DFT results

[HSE] orthorhombic Sr5Tl3 [Fmmm, no. 69], neutral Sr vacancy (V_Sr) (site 1 of 3), 32-atom supercell, Tl-rich conditions (remark: doubtful: it includes the strain energy of another functional's geometry): energy of formation = 0.73 eV
[PET-MAD-S 1.6 (machine-learned potential)] La2Au4Ga3Si [P-4m2], neutral N interstitial, 30-atom cell, from the pure elements: energy of formation = -0.01 eV
[PET-OMat-S (machine-learned potential)] rhombohedral Hf3Zr3TaN8 [R-3m, no. 166], neutral antisite Ta on the Hf sublattice (Ta_Hf), 30-atom supercell, referenced to the pure elements: energy of formation = 1.65 eV
[GGA-PBEsol] Hf3P [Cmcm], neutral Hf vacancy (10-fold site), 24-atom cell, Hf-rich: energy of formation = 3.01 eV